* defect chalcopyrite mercury gallium selenide: r²SCANh calculated direct gap Eg^dir 1.94 eV, calculated density 5.98 g/cm³, formation energy with respect to competing phases -32 meV/atom [experiment: smallest direct gap 1.95 eV (thiogallate, 300 K, optical), density 6.18 g/cm³ (defect chalcopyrite)]
* orthorhombic YPtAl [Pnma, #62]: r2SCAN meta-GGA cell volume per atom 20 Å3/atom
* cubic double perovskite lead scandium tantalate (210): r2SCAN meta-GGA ionization energy 5.2 eV
* monoclinic Na3HgBi [P2_1/m, #11]: r²SCAN+rVV10 calculated density 5.91 g/cm³, formation energy with respect to competing phases 20 meV/atom, cohesive energy of the solid 1.73 eV per atom, D(EF) 0.11 per eV per atom